Simulation summary

1. Ag3AsSe4 (space group P-43m), neutral antisite Ag on the As sublattice, cell size N_atoms = 32: AM05 D(E) averaged from about 0.4 eV below to about 0.4 eV above EF 0.534 states/eV per atom
2. LaIrSiN (space group P4/nmm), P replacing N, on 1 of 8 sublattice sites: DFT-r2SCAN substitution energy 1.2 eV
3. (001)-oriented Ti2Rh3 surface (space group I4/mmm), 14.9 Å thick film: DFT-r2SCAN surface energy γ 1.7 J m-2
4. (100)-oriented TiRh5 surface (space group Cmmm), 3.8 Å thick film: BLYP WF 4.5 eV
5. AuAlS2 (space group Ibam), Si replacing Al, on 1 of 8 sublattice sites: HSE06+D3(BJ) (remark: doubtful: it includes the strain energy of another functional's geometry) substitution energy 3.2 eV
6. zircon-type ScVO4 (space group I41/amd), Pb replacing Sc, doped with 12.5% lead: DFT-r2SCAN unit cell dimension a 6.831 Å, lattice parameter c 6.164 Å, average distance from the impurity site to the 8 nearest atoms 2.391 Å, ΔV_atom/V_atom 2.284 %
7. ordered AlP0.125As0.875 (space group R3): DFT-HSE06 calculated max. energy gap near EF 1.093 eV, calculated energy of the lowest unoccupied state relative to the highest occupied state 1.093 eV
8. CeIrIn5 (space group P4/mmm), Ga substituting for In (12-fold site), 1 in 20: PBEsol+SOC (remark: doubtful) net magnetic moment of the simulation cell (spin only) 2.617 Bohr magnetons